With HSE06 ΔSCF on r²SCAN+rVV10 geometries, we obtain for a C atom (in a molecule with no bond to the surface; bonded to 3 H and C; one of 6 alike) of intact adsorbed Mo(NtBu)2(NMe2)2 on (0001) face of beta-Si₃N₄ bearing 6.0 NH₂ and 6.0 NH species per square nanometre (areal coverage of 0.67 per square nanometer) (remark: not checked against measurements) a core-level C 1s binding-energy shift (relative to C bonded to 3 H and C in gaseous Mo(NtBu)2(NMe2)2) of -0.43 eV.
Calculations on a C atom (bonded to 3 H and C; one of 6 alike) of intact adsorbed Al(OiPr)3 on hydroxylated α-Al2O3(0001), with 15.3 bridging OH per nm² (coverage 0.73 per nm²) with HSE06 ΔSCF on r²SCAN+rVV10 geometries (remark: not checked against measurements) yield a core-level C 1s binding-energy shift (relative to C bonded to 3 H and C in gaseous Al(OiPr)3) of -1.07 eV.
Calculations on a C atom (bonded to 3 H and N; C-N 1.48 Å) of intact adsorbed Hf(NEtMe)4 on SiO₂(101) (α-cristobalite, 4.9 F nm⁻²) (areal coverage of 0.61 per square nanometer) with PBEsol ΔSCF on r²SCAN+rVV10 geometries (remark: not checked against measurements) yield a core-level C 1s binding-energy shift (relative to C bonded to 3 H and N in gaseous Hf(NEtMe)4, a mean over 4 such atoms) of 0.74 eV.